the electron-induced ion-pair dissociation of gaseous HfF₄(PH₃) into PH₃⁺ and HfF₄⁻ was studied in B2GP-PLYP-D3(BJ)//ωB97X-D3(BJ) (remark: not checked against measurements), where its thermodynamic threshold (T = 0 K) equals 9.78 eV.
The reaction [C4H9S]* + Hf(NO3)4 → NO3* + [C4H9S]Hf(NO3)3 at a full inhibitor layer of butanethiol (bound by BuSH → C4H9S* + ½ H2; 6.1 per nm²), less one molecule per cell, on bare Cu(111) (1.48 nm² cell) was studied in r²SCAN+rVV10 (remark: not checked against measurements; from a constrained structure, not a true saddle; the products lie above the transition state), where its ΔE_TS (vs. separated reactants) equals 0.86 eV.
the reaction SiH2I2* → SiH2I* + I* on Si-terminated PtSi(011) (axes b < a < c) precovered with 6.3 Cl per nm² (lateral cell area: 1.58 nm²) was studied in harmonic transition-state theory on r²SCAN+rVV10//rev-vdW-DF2 (remark: the same calculation in rev-vdW-DF2 missed its lab check on clean surfaces' barriers; the barrier may be too high, as the path starts above the reactants' lowest state; the layer rearranges into a higher form than its reference, and a lower one may exist), where its log10 of the reactive sticking coefficient at 300 °C, neglecting site blocking by the layer equals -15.4.
Within r2SCAN meta-GGA, the (33-61)[1-100] symmetric tilt grain boundary in hcp Ru (remark: this method missed its lab check) is found to have a grain boundary formation energy of 1.679 J/m² and an excess volume per unit interface area of 0.22 angstrom.
The band of the bend of SiH bonded to two Si and Sn (the higher in wavenumber of 2 such; one mode per cell) at the reacting site after the step SiH4(g) → SiH3* + H* (at the two atoms of one dimer (bare Si and bare Sn)) on Si(001)-2×1 surface without adsorbates (A_cell = 2.4 nm²) was studied in GGA-PBEsol (remark: not checked against measurements; the product may have lower forms), where its surface-normal component of the infrared intensity per cell equals 0.0 km/mol.
the third intermediate in the aqueous cleavage of the Si-O bond of Si(OSiH3)3-OH (a cluster model of SiO2) by water (3 further explicit waters, in pure water, associative path; at this point: adduct) was studied in B3LYP-D4/C-PCM, where its r(Si–O_leaving) equals 2.024 angstrom.
Within r2SCAN meta-GGA, a Sc_Mg center in cubic MgO (Fm3̄m) (global-minimum configuration found for each charge state) (remark: not checked against measurements) is found to have a relaxation volume at charge +1, Fermi level at the top of the valence band of 4.7 Å3, a ΔV_rel (q = +1, E_F = E_C) of 14.5 Å3, a strain derivative of the defect formation energy, dE_f/dε, for biaxial tension in the (001) plane, q = +1, E_F at the VBM of -67 meV/% and a slope of defect formation energy vs. tensile strain, uniaxial stress along [110], charge +1, Fermi level at the valence band edge of -32 meV/%.
SiH2Cl2 adsorbed on bare TiN(111), ending in Ti (coverage 1.08 per nm², intact) was studied in r²SCAN+rVV10 (remark: the slab's magnetism is unchecked; the slab's magnetism is probably much exaggerated; at best metastable, as a reacted form is lower in r2SCAN+rVV10), where its deformation energy of the substrate equals 0.05 eV, its adsorbate contribution to the deformation energy equals 2.59 eV, its adsorbate-surface interaction energy relative to the deformed fragments equals -5.81 eV, its adsorption energy contribution from nonlocal vdW correlation equals -0.37 eV, its zero-point energy change upon adsorption (ΔZPE) equals -0.07 eV and its highest-frequency harmonic mode of the adsorbate equals 1444 cm^-1.
Within r2SCAN meta-GGA, an O vacancy with added N near the interface of amorphous HfO2 on amorphous In3GaZn2O8 (2.9 Å into the amorphous In3GaZn2O8 from interface 1) (remark: one site in one model; includes a wider rearrangement of the stack; a lower structure may be missing; not checked against measurements) is found to have a detachment energy of nitrogen as a free atom, with the charge state staying at +2 of 1.60 eV, a binding energy of N relative to a free N atom (positive if bound), Fermi level at midgap of amorphous In₃GaZn₂O₈ of 1.60 eV and an E_b(N) at E_F = E_C of a-In₃GaZn₂O₈ (vs. free N atom, E_b > 0 means bound) of 3.15 eV.
A Cl atom (in Cl3Hf; bonded to Hf; one of 2 alike) of the adsorbed product of the step HfCl4 → HfCl3* + Cl* on bare Ir(111) (coverage 0.98 per nm²) was studied in RPBE ΔSCF on r²SCAN+rVV10 geometries (remark: not checked against measurements; the product may have lower forms), where its Cl 2p3/2 binding energy shift relative to Cl bonded to Hf in gas-phase HfCl₄ (work function of the adsorbate-free surface added) equals -2.45 eV.
Within optB88-vdW//rev-vdW-DF2, Ni(CH2CHCH2)2 adsorbed on Si-terminated NiSi2(111) (remark: the same calculation in rev-vdW-DF2 missed its lab check on binding energies) is found to have a harmonic-oscillator adsorption free energy at 10 Pa, 200 °C of -1.57 eV, a harmonic-oscillator adsorption free energy at 10 Pa, 300 °C of -1.29 eV and a harmonic-oscillator adsorption free energy at 10 Pa, 400 °C of -1.01 eV.
Within transition-state theory on rev-vdW-DF2//r²SCAN+rVV10 (no better than guessing on published processes), the initial uptake of MoCl5 after the inhibitor aniline (100 Pa; a full layer wherever it stays) on bare Mo(110) versus AlN(0001), with NH2 on three in four of the top Al atoms and NH3 on the rest (precursor at 10 Pa) (remark: this method missed its lab check on sticking probabilities; first steps on ideal surfaces, not a film's selectivity; the limits are for a further step that takes 1 s or no time; this approach missed its lab check on selectivity; uptake on AlN may be too low) is found to have a lower limit of log10 of the uptake-rate ratio Mo(110)/AlN at 250 °C of 1.7 and an upper bound on log10 of the uptake-rate ratio, Mo(110) to AlN, at 250 °C of 4.6.
the gas-phase dissociation PtF → Pt + F was studied in PBE0-D3(BJ)//ωB97X-D3(BJ) (remark: not checked against measurements; a ground state's spin is unsure), where its bond dissociation energy at 0 K equals 3.43 eV.
Within r²SCAN-D4//ωB97X-D3(BJ), the dissociative attachment process e + CH₂FI → H + CHFI⁻ in the gas phase (remark: not checked against measurements) is found to have a thermodynamic threshold (T = 0 K) of 2.56 eV.
Within r²SCAN+rVV10, cation-deficient wurtzite Al₀.₆₇Sc₀.₃₃N with 2.08% of cation sites vacant to compensate Ti on 6.25% of cation sites (cell and ions relaxed to zero stress, single Al₂₈Sc₁₆Ti₃N₄₈ SQS cell) is found to have an effective CN of N of 3.7 and a mean bond length around N of 1.951 angstrom.
Within GGA-PBEsol, a single Mo atom adsorbed on monolayer 1T-SnS₂ (remark: the same calculation in r2SCAN+rVV10 missed its lab check on barriers; functionals disagree on its spin) is found to have a hopping barrier along the easiest diffusion direction of 1.749 eV.
O vacancy in amorphous In–Ga–Zn–O with a cation ratio In:Ga:Zn of 3:1:2 was studied in r²SCAN + transition-state theory (remark: a learned potential made the glass; not checked against measurements), where its sample-to-sample spread (σ) of the diffusion activation energy E_a, q = +2, over 100–400 °C equals 0.19 eV.
C14 LaOs₂ (relaxed using the r2SCAN functional) was studied in LAK, where its ρ₀λ product along a (constant mean free path approximation) equals 11.7 ×10⁻¹⁶ Ω m², its resistivity–mean free path product for transport along c, constant-λ approximation equals 14.7 ×10⁻¹⁶ Ω m² and its resistivity-mean free path product ρλ in the constant-λ approximation (from the orientationally averaged conductivity) equals 12.5 ×10⁻¹⁶ Ω m².
the gas-phase reaction YCp3(py) → YCp3 + pyridine (py: pyridine) was studied in a collision-limit estimate on ωB97M(2)//PBE0-D3(BJ) (remark: not checked against measurements), where its log10 of an upper bound on the high-pressure rate constant in s⁻¹ at 200 °C equals 9.7, its log10 of an upper bound on the high-pressure rate constant in s⁻¹ at 300 °C equals 11.2 and its log10 of an upper bound on the high-pressure rate constant in s⁻¹ at 400 °C equals 12.2.
A Zn atom (bonded to 4 O; to 5 O without the defect; 2.42 Å from the defect) at interstitial H (charge -1; as a hydroxyl; nearest metals Zn at 2.4 Å, Zn at 2.4 Å, Zn at 2.5 Å, Ga at 2.8 Å and In at 3.0 Å) in In-Ga-Zn oxide (amorphous, 1:1:2 metal atomic ratio) was studied in r2SCAN meta-GGA (remark: such values missed their lab check; a learned potential made the glass; it may ionize in a larger cell; metals trap two of the electrons, and in HSE06 such forms are almost never as stable as charge +1), where its ⁶⁷Zn quadrupole coupling constant (C_Q) equals 20.2 MHz and its EFG asymmetry parameter η equals 0.40.
low-density amorphous InGaZnO₄ (4.75 g/cm³) containing one interstitial O₂ molecule (site next to a void, relaxing at q = 0 to triplet O₂ with no O–metal bonds) was studied in HISS (remark: a learned potential made the glass; not checked against measurements, and a related check on crystals missed; one site in one model), where its U_eff equals 0.27 eV.
the aqueous cleavage of the Si-Si bond of SiH2-SiH2 in the ring SiH2(SiH2)3 (a cluster model of amorphous silicon) by water (3 further explicit waters, in pure water, direct path with no adduct) was studied in r²SCAN-D4/SMD//B3LYP-D4 (remark: this method missed its lab check; the change with temperature is unreliable), where its common logarithm of the transition-state theory (TST) rate per bond per second in pure water at 80 °C equals -1.5 and its common logarithm of the transition-state theory (TST) rate per bond per second in pure water at 160 °C equals -0.1.
Within ωB97M-V//ωB97X-D3(BJ), the dissociative attachment process e + C₂H₅Cl → Cl + C₂H₅⁻ in the gas phase (parent molecule: chloroethane) (remark: not checked against measurements) is found to have a thermodynamic threshold (T = 0 K) of 3.85 eV.
O vacancy in amorphous In–Ga–Zn–O with a cation ratio In:Ga:Zn of 3:2:1 was studied in HSE06 (relaxed in HSE06) (remark: a learned potential made the glass; not checked against measurements; the RPA puts such levels lower in energy; some of its traps are shallow in r2SCAN, and may ionise in a larger cell), where its std. dev. of the charge-state transition level ε(+2/0) over sites equals 0.30 eV, its σ[ε(+2/0)] over sites, any downhill hops included for each charge state equals 0.29 eV and its SD over sites of the +2/0 charge transition level, without a site change between charge states equals 0.28 eV.
A Ge_As center in cubic In₃AlAs₄ (P4̄3m) (chemically ordered alloy, elemental reservoirs (Δμ_i = 0 for all species)) was studied in HSE06 hybrid DFT (remark: not checked against measurements), where its E_form (E_F at midgap) equals 1.57 eV, its favoured charge state with the Fermi energy at the middle of the band gap equals -1 e and its formation energy E_f of the defect with charge -1 for a Fermi level at the top of the valence band equals 2.09 eV.
orthorhombic LuAl (Pbcm) (crystal structure from r2SCAN, cell edges c, a, b in order of increasing length) was studied in r²SCAN + spin-orbit coupling + Boltzmann transport with a constant mean free path (remark: the same calculation in r2SCAN missed its lab check; the mean Hall coefficient's sign depends on the scattering that is assumed), where its ordinary low-field Hall coefficient R_H for B ∥ a at 295 K (negative for electrons) equals -1.72 ×10⁻¹⁰ m³/C, its low-field ordinary Hall constant at 295 K for a field applied along the b direction (positive if hole-like) equals -2.01 ×10⁻¹⁰ m³/C, its R_H (ordinary, B → 0, B ∥ c, T = 295 K, negative if electron-like) equals 0.660 ×10⁻¹⁰ m³/C and its directional mean of the ordinary Hall coefficient for ω_cτ ≪ 1 at 295 K (R_H < 0 for electrons) equals -1.02 ×10⁻¹⁰ m³/C.
Within RPBE + transition-state theory with r²SCAN vibrations, Si_Ru-V_Ru pair in orthorhombic Ru₂Si (Pnma) (remark: the same calculation in r2SCAN missed its lab check on diffusion in compounds; a lower path may exist) is found to have a log10 of the defect diffusion coefficient along the a axis in cm²/s at 300 °C of -14.5.
Within HSE06 on r²SCAN geometries, a Zn atom (bonded to 4 O; 3.65 Å from the defect) at an O vacancy (charge 0; the missing O was bonded to 1 Ga and 2 Zn; nearest metals Zn at 1.5 Å, Ga at 1.6 Å, Zn at 1.8 Å, Zn at 3.4 Å and In at 3.6 Å) in amorphous In-Ga-Zn oxide (In:Ga:Zn = 1:1:4) (remark: such values missed their lab check; a learned potential made the glass) is found to have a ⁶⁷Zn quadrupole coupling constant (C_Q) of 9.6 MHz.
S in place of one Mo atom 2.4 Å below the Si-terminated Mo3Si(110) surface was studied in RPBE on rescaled rev-vdW-DF2 geometries (remark: the same calculation in rev-vdW-DF2 missed its lab check on pure metals), where its formation energy of substitutional S on the Mo site relative to H₂S(g) − H₂(g) and Mo(s) equals 2.39 eV and its seg. energy (ref. like site at depth 4.1 Å, negative favors this site) equals 0.21 eV.
Within r²SCAN with HSE06 band edges, a Liᵢ center in orthorhombic Si₂CN₄ (Aea2) (Li chemical potential of -1.95 eV relative to its elemental reference) (remark: a lower state may be missing; the host itself is unstable; the chemical potentials are unsure; not checked against measurements) is found to have a formation energy E_f of the defect with charge +1 for a Fermi level at the top of the valence band of -1.87 eV and an E_form (E_F at midgap) of 1.01 eV.
Within PBEsol (partly with r²SCAN force constants) + T-matrix and Boltzmann transport, a Se_C center in cubic C (Fd3̄m) (charge state +2, free-carrier scattering neglected, defect concentration 1 × 10²⁰ cm⁻³) (remark: the same calculation in r2SCAN missed its lab check on dopants that give free carriers; from a small supercell, whose images affect the defect strongly) is found to have a phononic thermal conductivity k_ph at 200 K of 899 W/m·K, a phononic thermal conductivity k_ph at 400 K of 517 W/m·K and a phononic thermal conductivity k_ph at 600 K of 445 W/m·K.
the reaction TiCl4* + SiH3* → TiCl3* + SiH3Cl* on Si-terminated TiSi(210) (axes b < c < a) was studied in RPBE//rev-vdW-DF2 (remark: this method puts whole depositions too far uphill), where its reaction energy with each species adsorbed separately equals 0.02 eV.